First-principles data

DD-PBE0 on HSE06 geometries gives Fe on Ga's site next to interstitial N in wurtzite GaN [P63mc] (charge 0, spin 2, about Cs symmetry, nucleus: Ga with 4 N at 1.94 to 1.96 Å, 3.18 Å from the atom with the most spin) (remark: the isotropic part lacks core polarization) an A_iso(⁶⁹Ga) of 2.86 MHz and a ⁶⁹Ga anisotropic hyperfine parameter b (A∥ = a + 2b) of 0.75 MHz.